Task: estimate the r²SCAN result for a dilute N dopant in TiVC₂ (R3̄m).
Answer: heat of solution of N on C's site -1.69 eV, heat of solution of N on C's site at saturation 0.53 eV and change of volume by one atom of N on C's site -0.8 Å³